Simulation summary

According to DFT-PBEsol, a neutral hafnium vacancy (next to 5 S and 1 Se) in a sheet of Hf2S3Se (36-atom supercell) has a valence band maximum below the vacuum level of 6.22 eV.
According to DFT-PBEsol, a (001)-oriented slab of SrO (thickness ~13 Å, Cd replacing the outermost Sr atoms) has a valence band maximum below the vacuum level of 5.82 eV.
According to PBE0@PBE, the (110) surface plane of schiavinatoite (BNbO4) (6.7 Å thick layer) has a valence band maximum below the vacuum level of 9.46 eV.
According to DFT-PBE, the (11-20) surface of SnSiGe2 (space group P3m1) (4.2 Å film, hydrogen-capped) has a valence band maximum below the vacuum level of 5.40 eV.
At the DFT-PBEsol level, the (110) surface of MgSnP2 (space group I-42d) (4.2 Å film) shows a valence band maximum below the vacuum level of 5.54 eV.
According to PBEsol+D3, the GeSiO4(001) surface (space group P21/c) (9.4 Å thick layer) has a valence band maximum below the vacuum level of 7.07 eV.
At the r2SCAN+D3(BJ) level, a sheet of Cu2SO4 (space group Fddd) (1 layer) shows a valence band maximum below the vacuum level of 5.42 eV.
Measurements on GaS (P63/mmc) find an ionisation energy of 6.5 eV. According to PBE+D3(BJ), a two-dimensional structure of GaS (space group R-3m) (3-layer) has a valence band maximum below the vacuum level of 5.79 eV.